Task: estimate the PBEsol on HSE06 geometries result for an indium-on-hafnium substitution paired with a fluorine-on-oxygen substitution (In_{Hf}–F_{O}) in monoclinic hafnium dioxide (#14) (charge -1, spin 1/2, on the O site with 3 Hf at a mean 2.08 Å, about C1 symmetry, nucleus: O with 3 Hf at 2.10 to 2.16 Å and 1 In at 2.33 Å, 2.33 Å from the atom with the most spin) (remark: this charge is never the stable one).
Answer: ¹⁷O isotropic hyperfine coupling constant -95.5 MHz, ¹⁷O anisotropic HFCC A_aniso (A∥ = A_iso + 2A_aniso) -5.74 MHz, e²qQ/h for ¹⁷O -0.66 MHz and spin-up minus spin-down electron count in the atom's Voronoi cell 0.067 electrons

Task: estimate the DD-PBE0 on HSE06 geometries result for Ca on Al's site next to F on O's site in α-Al2O3 (R-3c) (charge +1, spin 1/2, about C1 symmetry, nucleus: O with 3 Al at 1.86 to 1.95 Å, 1 O at 2.12 Å and 1 Ca at 2.13 Å, 2.12 Å from the atom with the most spin).
Answer: ¹⁷O isotropic hyperfine coupling constant -75.9 MHz, ¹⁷O anisotropic HFCC A_aniso (A∥ = A_iso + 2A_aniso) -73.1 MHz, e²qQ/h for ¹⁷O -6.85 MHz and spin-up minus spin-down electron count in the atom's Voronoi cell 0.434 electrons